HSE06 run on RuOCl2 (space group Immm) finished: high-frequency dielectric constant ε_∞ = 12.7, refraction index = 3.56, birefringence δ = 3.278, reflectance in the transparent region below the gap = 0.315, α_e = 13.8 Å³ per formula unit
r2SCAN run on MoPt2-type VPt2 finished: centroid of the V-projected phonon DOS = 212 1/cm, centroid of the Pt-projected phonon DOS = 125 1/cm
r²SCAN with spin–orbit coupling run on scandium indium oxide ScInO3 (space group P6_3/mmc), valence-band holes finished: Seebeck coefficient S at T = 900 K and doping concentration 1e+18 cm⁻³ = 888 μV K⁻¹, Seebeck coefficient S at T = 900 K and doping concentration 1e+19 cm⁻³ = 690 μV K⁻¹, Seebeck coefficient S at T = 900 K and doping concentration 1e+20 cm⁻³ = 491 μV K⁻¹, Seebeck coefficient S at T = 900 K and doping concentration 1e+21 cm⁻³ = 294 μV K⁻¹
r2SCAN run on praseodymium platinum antimonide PrPtSb (space group P6_3mc) finished: ω_p = 2.4 eV, ⟨v_F²⟩^(1/2) = 0.45 ×10⁶ m/s, DOS at E_F summed over both spin channels = 0.26 per eV per atom, electron-phonon coupling parameter λ_ep = 0.29, electron–phonon transport coupling constant λ_tr = 0.27, median phonon energy weighted by α_tr²F(ω)/ω = 10 meV
r2SCAN run on BaPd(PO4)2 (space group R-3), at T = 600 K finished: force from third-order IFCs as % of that from second-order IFCs at classical thermal displacements = 20, four-phonon scattering as a percentage of all scattering of heat-carrying phonons = 15, off-diagonal contribution to lattice thermal conductivity in percent = 18
r²SCAN with spin–orbit coupling run on cubic Pb2ScTaO6 (space group Fm-3m), holes finished: Seebeck coefficient S at T = 300 K and doping concentration 1e+18 cm⁻³ = 532 μV K⁻¹, Seebeck coefficient S at T = 300 K and doping concentration 1e+19 cm⁻³ = 338 μV K⁻¹, Seebeck coefficient S at T = 300 K and doping concentration 1e+20 cm⁻³ = 172 μV K⁻¹, Seebeck coefficient S at T = 300 K and doping concentration 1e+21 cm⁻³ = 116 μV K⁻¹
HSE06 with spin–orbit coupling run on CaSnSeS (space group Pmm2), electron carriers finished: Seebeck coefficient S at T = 600 K and doping concentration 1e+18 cm⁻³ = -29 μV K⁻¹, Seebeck coefficient S at T = 600 K and doping concentration 1e+19 cm⁻³ = -177 μV K⁻¹, Seebeck coefficient S at T = 600 K and doping concentration 1e+20 cm⁻³ = -98 μV K⁻¹
r2SCAN run on NaTa3O8 (space group Ibam) finished: pressure dependence ∂ν_i/∂P of the highest-frequency vibration = 5.4 cm-1/GPa, Grueneisen coefficient of the highest-lying vibrational mode = 1.32, bulk modulus = 213 GPa
r2SCAN run on strontium ruthenium fluoride SrRuF6 (space group P-1) finished: c_v at 298 K = 0.550 J/(g K)
r2SCAN run on SrTiTeO6 (space group P-31c), at T = 600 K finished: lattice thermal conductivity (k_L) = 3.0 W m⁻¹ K⁻¹, lattice contribution to thermal conductivity in the isotopically pure limit = 3.0 W m⁻¹ K⁻¹, lattice thermal conductivity at a grain size of 100 nm = 2.5 W m⁻¹ K⁻¹, lattice thermal diffusivity = 1.1 mm²/s, isochoric heat capacity per unit volume = 2.73 MJ/(m³ K), specific-heat-weighted anharmonic phonon linewidth in percent of frequency = 3.9
HSE06 with spin–orbit coupling run on CdZn4Te4Se (space group Imm2), electron carriers finished: Seebeck coefficient S at T = 900 K and doping concentration 1e+18 cm⁻³ = -373 μV K⁻¹, Seebeck coefficient S at T = 900 K and doping concentration 1e+19 cm⁻³ = -189 μV K⁻¹, Seebeck coefficient S at T = 900 K and doping concentration 1e+20 cm⁻³ = -84 μV K⁻¹
r2SCAN run on enargite-type Cu3PS4 finished: temperature derivative of the energy gap at 300 K = -0.49 meV/K, zero-point motion correction to the bandgap = -124 meV, ΔE_g at 300 K relative to the static-lattice gap = -208 meV, band gap shift ΔE_g at 300 K relative to 0 K = -84 meV, average electronic dielectric constant = 8.70